Simulation summary

We ran r2SCAN meta-GGA on a Tl₂WO₆(112̄1) slab (P321, trigonal) and found that its γ_surf is 0.7 J m⁻².
When a PtThO(0 0 1) slab (P4/nmm, tetragonal) is calculated with r2SCAN meta-GGA, the γ_surf is 1.0 J m⁻².
When a FeCoNi₄(0 3 1) slab (Pmmm, orthorhombic) is calculated with r2SCAN meta-GGA, the γ_surf is 2.2 J m⁻².
We ran r²SCAN+rVV10 on a ScZr₂NbFe₈(202̄1) slab (P3m1, trigonal) and found that its γ_surf is 2.7 J m⁻².
When a Co₃NiPt₅(1 0 5) slab (I4mm, tetragonal) is calculated with r2SCAN meta-GGA, the γ_surf is 2.0 J m⁻².
When a Nb₃Pd(1 1 1) slab (Pm3̄n, cubic) is calculated with r2SCAN meta-GGA, the γ_surf is 2.4 J m⁻².
When a Nb₂Mn₃Si(202̄1) slab (P6₃/mmc, hexagonal) is calculated with r2SCAN meta-GGA, the γ_surf is 2.4 J m⁻².
We ran DFT (PBEsol) on a TaNb₃Mn₈Sn₄(2 1 0) slab (Pm3̄m, cubic) and found that its γ_surf is 2.1 J m⁻².
We ran r2SCAN meta-GGA on a zinc titanium nitride(011̄2) slab (P3m1, trigonal) and found that its γ_surf is 1.4 J m⁻².
When a Fe₁₃Co₂Rh₅(1 1 0) slab (I4/mmm, tetragonal) is calculated with r2SCAN meta-GGA, the γ_surf is 2.7 J m⁻².
We ran r2SCAN meta-GGA on a Sr₂Ca₂MnTiGe₂O₁₂(0 0 1) slab (P1, triclinic) (remark: may be polar) and found that its γ_surf is 1.3 J m⁻².
When a RbBC₈(0001) slab (P6̄2m, hexagonal) is calculated with r²SCAN+rVV10 (remark: may be polar), the γ_surf is 0.3 J m⁻².
When a ScRe₂CoB₃(0 1 0) slab (Cmcm, orthorhombic) is calculated with r2SCAN meta-GGA, the γ_surf is 2.7 J m⁻².
When a ZnGe₂(NH₃)₂(CH₃)₂S₄(0 1 1) slab (I2₁2₁2₁, orthorhombic) is calculated with r2SCAN meta-GGA (remark: may be polar), the γ_surf is 0.2 J m⁻².
When a MnCoAl₂(1 1 0) slab (P4/mmm, tetragonal) is calculated with r2SCAN meta-GGA, the γ_surf is 2.0 J m⁻².
We ran r²SCAN+rVV10 on the (11-20) surface of GaSnSb (P63/mmc) and found that its γ_surf is 0.7 J m⁻².
We ran r²SCAN+U on a LiCr₂Re₂F₁₅(3 1 2̄) slab (C2/c, monoclinic) and found that its γ_surf is 0.6 J m⁻².
When a Pb₂ScOsO₆(1 0 0) slab (C2/m, monoclinic) is calculated with r2SCAN meta-GGA, the γ_surf is 0.9 J m⁻².
When the (2 0 1̄) surface plane of NaSbO(O₂) (C2/m, monoclinic) is calculated with r2SCAN meta-GGA, the γ_surf is 0.1 J m⁻².
We ran r2SCAN meta-GGA on the (01-12) surface of Pt3AlO2 (R-3m) and found that its γ_surf is 1.5 J m⁻².
When a VMo(1 1 0) slab (Pm3̄m, cubic) is calculated with DFT (PBEsol), the γ_surf is 3.0 J m⁻².
We ran r2SCAN meta-GGA on the (10-1) surface of ZrNb5C6 (C2/m) and found that its γ_surf is 1.6 J m⁻².
When the (210) surface of Cs2Sn2Se3 (P213) is calculated with r²SCAN+rVV10, the γ_surf is 0.2 J m⁻².
We ran r²SCAN+rVV10 on a vanadium(IV) sulfide(1 1 1) slab (I4̄m2, tetragonal) (remark: perhaps lowered by a distortion) and found that its γ_surf is 0.5 J m⁻².
We ran r2SCAN meta-GGA on a tetragonal copper manganese arsenide(2 1 1) slab and found that its γ_surf is 0.8 J m⁻².
When a CoCu₇(1 1 0) slab (Fm3̄m, cubic) is calculated with r2SCAN meta-GGA, the γ_surf is 2.0 J m⁻².
When the (0001) surface of Fr2Nd2MgCdPo6 (P3m1) (another cut) is calculated with r²SCAN+rVV10 (remark: may be polar), the γ_surf is 0.8 J m⁻².
We ran r²SCAN+rVV10 on the (001) surface of TlGaSe2 (P41212) and found that its γ_surf is 0.2 J m⁻².
When an ordered Mg₀.₂₅Zn₀.₇₅Se(1 1 0) slab (I4̄2m, tetragonal) is calculated with r2SCAN meta-GGA, the γ_surf is 0.5 J m⁻².
We ran r2SCAN meta-GGA on a Cd₃Cr₉TeS₁₅(1 1 0) slab (P1, triclinic) and found that its γ_surf is 0.7 J m⁻².
We ran r²SCAN+rVV10 on the (212) surface of Cu2GeSb2S6 (P-42c) (remark: perhaps lowered by a distortion) and found that its γ_surf is 0.5 J m⁻².
When a Bi₂Tc₂O₇(1 1 0) slab (Ima2, orthorhombic) is calculated with r2SCAN meta-GGA, the γ_surf is 1.0 J m⁻².